r²SCAN predicts that a Si dangling bond (backed by three C) near the interface of Al2O3 on 4H-SiC(0001) (0.8 Å into the 4H-SiC from interface 1, the Si face, (0001), of 4H-SiC against Al2O3, total charge 0, reaction: Si• + H2O → Si-OH + H) (remark: one path at one site in one model; an end point may not be fully relaxed; the path dips below its end; not checked against measurements) has an energy of the final state with respect to the neutral dangling bond plus free H2O of -0.66 eV. HSE gives a Si dangling bond (backed by three Si, a centre of the Pb family) near the interface of SiO2 on Si(110) (0.7 Å into the Si from interface 2, total charge 0, reaction: Si• + H2O → Si-OH + H) (remark: one path at one site in one model; the bonds that change differ from those named; the released atom ends up bonded, not free; the products have a lower arrangement; not checked against measurements) an energy of the final state with respect to the neutral dangling bond plus free H2O of 0.76 eV. LC-ωPBE gives a Si dangling bond (backed by two Si and one O) near the interface of HfO2/SiO2 on Si(001) (0.6 Å into the Si from interface 1, the upper (001) face of Si against SiO2, total charge 0, reaction: Si• + H2O → Si-OH + H) (remark: one path at one site in one model; the released atom ends up bonded, not free; an end point may not be fully relaxed; the path dips below its end; not checked against measurements) an energy of the final state with respect to the neutral dangling bond plus free H2O of 0.00 eV.